Computed values

Q: What does optPBE-vdW give for TaMo11Ir4 in P1 (middle pair)?
A: The density of states within about 0.4 eV of the Fermi level is 1.034 states/eV per atom.

Task: estimate the rev-vdW-DF2 result for SnSeTe in Pnma.
Answer: density of states within about 0.4 eV of the Fermi level 0.280 states/eV per atom

Task: estimate the TM result for monoclinic nickel zirconium germanide (Ni2Zr2Ge3) in P2_1/m, No. 11.
Answer: density of states within about 0.4 eV of the Fermi level 0.485 states/eV per atom

Q: What does r²SCAN give for Si substituting for Sb in RhZnSb in F-43m (1 in 8)?
A: The density of states within about 0.4 eV of the Fermi level is 0.507 states/eV per atom.

Q: What does r2SCAN+rVV10 give for Mo(Sn) in L12 Pt3Sn in Pm-3m, No. 221 (1/8 substitution)?
A: The density of states within about 0.4 eV of the Fermi level is 0.436 states/eV per atom, the spin polarisation near the Fermi level is 19.36 %, the net spin moment of the cell is 1.879 μB and the largest spin moment on one atom is 1.338 μB.

Q: What does HSE give for orthorhombic Mg-Ir-Zn compound Mg2Ir3Zn3 in Amm2, No. 38?
A: The density of states within about 0.4 eV of the Fermi level is 0.366 states/eV per atom.

Q: What does HSE give for tetragonal Ti-Ir-Cu-Al compound TiIrCuAl6 in P4mm, No. 99?
A: The density of states within about 0.4 eV of the Fermi level is 0.336 states/eV per atom.

Task: estimate the HSE result for Ta(Mo) in orthorhombic magnesium scandium molybdenum oxide (MgScMoO4) in Imma, No. 74 (doped with 25% tantalum).
Answer: density of states within about 0.4 eV of the Fermi level 0.118 states/eV per atom

Task: estimate the r2SCAN+rVV10 result for trigonal calcium nickel copper silicide (Ca2Ni3CuSi2) in P3m1, No. 156.
Answer: density of states within about 0.4 eV of the Fermi level 0.476 states/eV per atom

Task: estimate the r2SCAN+SOC result for Zr(Hf) in tetragonal Hf-Ta-Ru compound Hf2TaRu in P4/mmm, No. 123 (1/16 substitution).
Answer: density of states within about 0.4 eV of the Fermi level 0.805 states/eV per atom

Q: What does DFT-LDA give for neutral Bi(Se) in tetragonal scandium bismuth selenide (ScBiSe) in P4/nmm, No. 129 (24-atom simulation cell)?
A: The density of states within about 0.4 eV of the Fermi level is 0.491 states/eV per atom.

Q: What does r²SCAN give for S(Bi) in tetragonal Mg-Ag-Bi compound MgAgBi in P4/nmm, No. 129 (1/8 substitution)?
A: The density of states within about 0.4 eV of the Fermi level is 0.236 states/eV per atom.